| Crystal | Case | Functional | Remark | Fermi-referenced Cu 2p3/2 XPS binding energy calibrated to a single measured peak [eV] | Cu 2p3/2 CLS relative to the substrate component [eV] | Cu 2p3/2 final-state shift vs. the substrate line [eV] |
|---|---|---|---|---|---|---|
| pristine copper (111) substrate | surface Cu atom (bonded to 9 Cu, and to Cl and Mo of the adsorbate; 0.1 Å above the adsorbate-free surface's top heavy atom; one of 2 alike) beside intact adsorbed MoCl5, surface concentration Γ = 1.14 nm⁻² | r2SCAN ΔSCF on r2SCAN+rVV10 geometries | its lab check passed, but had no case like this; may include a change of magnetic state | 932.72 | -0.08 | -0.01 |